DFT results

r2SCAN+rVV10 run on F₄O₂Ra₃ [C2/m] finished: formation energy = -3.41 eV/atom
r2SCAN meta-GGA run on rubidium potassium aluminum oxide RbK₄AlO₄ [Pmmn] finished: formation energy = -1.82 eV/atom
r2SCAN meta-GGA run on scandium niobium nitride ScNbN₂ [P6₃/mmc] finished: formation energy = -1.87 eV/atom
HSE06 hybrid DFT run on beryllium imide [P4/nmm] finished: formation energy = -0.85 eV/atom
r2SCAN meta-GGA run on ZrFeH6 [F-43m] finished: formation energy = -0.29 eV/atom
r2SCAN+U run on beryllium iron fluoride BeFeF₄ [I4₁/amd] finished: formation energy = -2.99 eV/atom
r2SCAN meta-GGA run on calcium gadolinium oxide CaGd₂O₄ [Fd3̄m] finished: formation energy = -3.50 eV/atom
HSE06 hybrid DFT run on strontium metaniobate [Pmm2] finished: formation energy = -2.93 eV/atom
r2SCAN meta-GGA run on copper platinum oxide Cu₃PtO₄ [P2/c] finished: formation energy = -0.72 eV/atom
r2SCAN+rVV10 run on potassium nickel iron oxide K₂NiFeO₄ [I4̄] finished: formation energy = -1.57 eV/atom
r2SCAN meta-GGA run on EuHfO3 [Pm-3m] finished: formation energy = -3.56 eV/atom
r2SCAN+U+rVV10 run on manganese aluminum bromide MnAlBr₅ [C2/c] finished: formation energy = -1.21 eV/atom
r2SCAN meta-GGA run on intermetallic Li₂ThHg [Fm3̄m] finished: formation energy = -0.04 eV/atom
DFT (PBE) run on B₂Be₅Ca₄N₈ [Cmm2] finished: formation energy = -1.06 eV/atom
r2SCAN+rVV10 run on potassium copper trichloride [C2/m] finished: formation energy = -1.34 eV/atom [measured: KCuCl3 (P21/c): formation enthalpy = -667 kJ/mol (single crystal, 298.15 K)]
r2SCAN meta-GGA run on sodium magnesium palladium hydride Na₂MgPdH₆ [Fm3̄m] finished: formation energy = -0.21 eV/atom
r2SCAN meta-GGA run on LuY2H4 [P-3m1] finished: formation energy = -0.62 eV/atom
r2SCAN+rVV10 run on intermetallic NaBa₃Rh [P6₃/mmc] finished: formation energy = -0.15 eV/atom
r2SCAN meta-GGA run on intermetallic CaPtHg₂ [Cmcm] finished: formation energy = -0.58 eV/atom
r2SCAN meta-GGA run on magnesium beryllium oxide MgBe₂O₃ [Cmc2₁] finished: formation energy = -2.92 eV/atom
r2SCAN meta-GGA run on V5Sb4 [I4/m] finished: formation energy = -0.21 eV/atom
r2SCAN+U+rVV10 run on AsF₈Mn [C2] finished: formation energy = -2.38 eV/atom
r2SCAN+D4 run on Br₃INb [Immm] finished: formation energy = -0.95 eV/atom
HSE06+D3 run on GaInSSe [P3̄m1] finished: formation energy = -0.64 eV/atom
DFT (PBE) run on LiLaSiS4 [Ama2] finished: formation energy = -1.44 eV/atom
r2SCAN+U+rVV10 run on barium chromium tungsten oxide Ba₂CrWO₆ [I4/mmm] finished: formation energy = -2.76 eV/atom
optB86b-vdW run on BiFO₂Pb [P4/nmm] finished: formation energy = -1.58 eV/atom
r2SCAN meta-GGA run on palladium beryllium arsenide PdBeAs [F4̄3m] finished: formation energy = -0.17 eV/atom
r2SCAN+rVV10 run on magnesium gold oxide MgAu₂O₄ [I4₁/a] finished: formation energy = -0.77 eV/atom
r2SCAN+U run on AsFeNiO₅ [P4₁22] finished: formation energy = -1.47 eV/atom
r2SCAN meta-GGA run on Ag2RuAsO6 [P1] finished: formation energy = -0.89 eV/atom
r2SCAN meta-GGA run on scandium beryllium arsenide ScBe₃As₃ [P6₃/mmc] finished: formation energy = -0.56 eV/atom